{"compound": "thermal-mode ALD Mo on Mo(110) (precursor: MoO2Br2, co-reactant: SiH(CH3)3)", "system": "doses: 10 Pa for 2 s then 100 Pa for 10 s, with 5 s purges", "method": "a mean-field microkinetic model on RPBE//rev-vdW-DF2 (worse than guessing on published processes)", "remark": "this model missed its lab check; some by-products' volatility is assumed; saturation is unsure, as dense layers rebuild the surface; no growth of Mo, with solid C favoured; that may be false, as this functional puts deposition too far uphill", "net Mo growth per cycle (200 °C) [atoms/nm²]": 0.00, "net Mo growth per cycle (300 °C) [atoms/nm²]": 0.00}
{"compound": "cubic aluminum arsenide", "system": "Sn_Al center, q = +1, without phonon-carrier scattering", "method": "PBEsol (partly with r2SCAN force constants) + T-matrix and Boltzmann transport", "remark": "the same calculation in r2SCAN missed its lab check on dopants that give free carriers; the defect's scattering is probably a little low", "threshold defect concentration (lowering the lattice thermal conductivity at 300 K by 10%) [cm⁻³]": 4.9e+18, "threshold defect concentration (lowering the lattice thermal conductivity at 300 K by 50%) [cm⁻³]": 8.1e+19}
{"compound": "beta-silicon nitride", "space_group": "P63/m, No. 176", "system": "V_Si–C_Si pair, q = 0, S = 1, approximate C1 symmetry", "method": "DFT-HSE06", "remark": "the ground state is unsure", "net spin on all the C atoms [electrons]": 0.00, "net spin on all the N atoms [electrons]": 1.96, "net spin on all the Si atoms [electrons]": 0.04}
{"compound": "aqueous-phase hydrolysis of the Si-N linkage by H3O⁺ in the Si(CH3)3-NHSiH3 cluster representing SiCN", "system": "1 M etchant, 3 more waters treated explicitly, direct channel with no intermediate adduct, distinct from the lowest-lying path found", "method": "r2SCAN-D4/SMD//B3LYP-D4", "remark": "this method missed its lab check; ωB97M-V's Si-N barriers are far below those from measured etch rates", "Gibbs energy barrier at 25 °C (largest rise from the reactants or any minimum reached first) [kJ/mol]": 33.1}
{"compound": "substrate-free ZrO2 film with a thickness of 5 cation layers, cut parallel to the (111) plane of the polar Pca21 crystal", "system": "spontaneous polarization along c, positive termination gains 1 F⁻ and negative termination gains 1 H⁺, both per 46 Å²", "method": "one-shot HSE06 on r2SCAN+rVV10 orbitals and geometries", "remark": "not checked against measurements", "surface energy (mean of both faces, relative to the crystal and free HF at 0 K) [J/m²]": 0.81, "energy relative to the bulk monoclinic (P21/c) phase and free HF at 0 K [meV per cation]": 295.1, "energy of the crystal that it was cut from relative to the bulk monoclinic (P21/c) phase [meV per cation]": 62.4, "energy change from the bare film (per pair of charges put on the faces, taking up HF, negative if favorable) [eV]": -2.460}
{"compound": "Al-terminated D022 Al3Hf(001) with a flat, clean surface", "system": "primitive surface cell", "method": "PBEsol + Boltzmann transport", "remark": "the same calculation in r2SCAN missed its lab check on pure metals", "diffuseness 1 - p of electron scattering (share of drift momentum lost, 0 if specular)": 0.232, "added resistivity times thickness per surface of a thick film [μΩ cm nm]": 6.04, "diffuseness 1 - p of electron scattering (share of drift momentum lost, 0 if specular) (before relaxation)": 0.219, "added resistivity times thickness per surface of a thick film (if it were fully diffuse) [μΩ cm nm]": 25.99}
{"compound": "alpha-quartz SiO2", "space_group": "P3221", "system": "C on Si's site next to interstitial H, charge 0, spin 1/2, about C1 symmetry, nucleus: O with 1 C at 1.38 Å and 1 Si at 1.65 Å, 1.38 Å from the atom with the most spin", "method": "DFT-HSE06", "remark": "this charge is never the stable one", "net p spin on the atom (in its PAW sphere) [electrons]": 0.059}
{"compound": "clean Si(001)-2×1, calculated in a cell of four dimers", "system": "neutral C atom on Si's site, 1.18 nm² cell", "method": "r2SCAN+rVV10", "remark": "its k-points omit Γ, so the gap may be too wide", "highest occupied level of the slab (with C in the fourth atomic layer (between the dimer rows), relative to vacuum) [eV]": -5.30, "lowest unoccupied level of the slab (with C in the fourth atomic layer (between the dimer rows), relative to vacuum) [eV]": -4.94, "highest occupied level of the slab (with C in the fourth atomic layer (under a dimer row), relative to vacuum) [eV]": -5.26, "lowest unoccupied level of the slab (with C in the fourth atomic layer (under a dimer row), relative to vacuum) [eV]": -4.90}
{"compound": "the reaction Ta(NH2)Cl3* → Ta(HCl)(NH)Cl2* on N-terminated ε-TaN(10-11)", "method": "r2SCAN+rVV10//rev-vdW-DF2", "remark": "the same calculation in rev-vdW-DF2 missed its lab check", "activation barrier from the adsorbed reactant [eV]": 1.92}
{"compound": "silicon (111) surface, fully hydrogen-terminated with one H per top Si atom, after adsorbing 0.9 HF per nm²", "system": "surface unit cell of 1.15 nm²", "method": "r2SCAN+rVV10", "remark": "a rebuilt layer, which a real surface needn't reach; from a provisional projection", "mean H-Si ICOHP (added H bonded to 1 Si) [eV]": -5.90, "mean H-Si bond order ICOBI (added H bonded to 1 Si)": 0.86}
{"compound": "RuAl(110) (clean surface)", "system": "C atom (bonded to 3 C and Ru; one of 2 alike) of intact adsorbed tricarbonyl(2,3-dimethylbutadiene)ruthenium, adsorption density 1.00 nm⁻²", "method": "r2SCAN ΔSCF on r2SCAN+rVV10 geometries", "remark": "not checked against measurements; at best metastable, as a reacted form is lower", "initial-state part of the C 1s shift (relative to C bonded to 3 C and Ru in gaseous Ru(dmbd)(CO)3, after adding the adsorbate-free surface's work function) [eV]": 0.30}
{"compound": "alpha-Al2O3", "space_group": "R-3c", "system": "Sc on Al's site", "method": "r2SCAN with HSE06 band edges", "remark": "less sure for a partly filled d or f shell; the host's gap may be too narrow", "transition level above valence band (0/-1) [eV]": 7.78, "transition level below conduction band (0/-1) [eV]": 0.33}
{"compound": "gas-phase reaction Ge(NEt2)4 → GeH(NEt2)3 + EtN=CHMe", "method": "r2SCAN-D4//PBE0-D3(BJ)", "remark": "not checked against measurements", "reaction enthalpy at 298 K [kJ/mol]": 88.2}
{"compound": "wurtzite gallium(III) nitride", "system": "F_i–S_N pair, charge 0, atom: S with 4 Ga at 2.17 to 2.33 Å and 1 F at 2.34 Å, part of the defect", "method": "PBEsol ΔSCF on r2SCAN geometries", "remark": "such values missed their lab check, which had only other elements", "core-level S 2p binding-energy shift (relative to S on N's site at charge +1) [eV]": -0.67}
{"compound": "polar orthorhombic (Pca21) Hf0.5Zr0.5O2 with Mg on 3.12% of the cation sites and compensating vacancies on 1.56% of the O sites", "system": "(111) film at -1% biaxial strain, one quasi-random Zr16Hf15MgO63 cell, uniform polarization reversal through the tetragonal structure", "method": "HSE06 on r2SCAN+rVV10 geometries", "remark": "not checked against measurements", "switching barrier [meV per formula unit]": 48.1}
{"compound": "fluorinated β-Ga2O3(010) (rearranged, terminal + bridging F) with 0.7 HF/nm² adsorbed", "system": "reaction HF(g) → HF(surface, split or whole), surface unit cell of 1.37 nm²", "method": "HSE06//r2SCAN+rVV10", "remark": "not checked against measurements; a rebuilt layer, which a real surface needn't reach", "mean reaction energy (from zero up to this coverage) [eV]": -0.68}